Calculated properties

Within r²SCAN, Cu2ZnInSe4 (space group I-42m, #121) is found to have a Bader volume averaged over Cu sites of 15.0 Å^3, a Bader volume averaged over Zn sites of 14.8 Å^3, a Bader volume averaged over In sites of 20.7 Å^3 and a Bader volume averaged over Se sites of 29.5 Å^3. C12H13N3 (space group P-1, #2) was studied in r2SCAN+rVV10, where its Bader volume averaged over C sites equals 9.4 Å^3, its Bader volume averaged over H sites equals 6.0 Å^3 and its Bader volume averaged over N sites equals 18.4 Å^3. Within r²SCAN, Ac2PtO4 (space group Cmce, #64) is found to have a Bader volume averaged over Pt sites of 20.9 Å^3, a Bader volume averaged over Ac sites of 21.0 Å^3 and a Bader volume averaged over O sites of 13.2 Å^3. Within r²SCAN, YAu2Si2 (space group P4/nmm) is found to have a Bader volume averaged over Y sites of 15.8 Å^3, a Bader volume averaged over Au sites of 23.5 Å^3 and a Bader volume averaged over Si sites of 15.0 Å^3.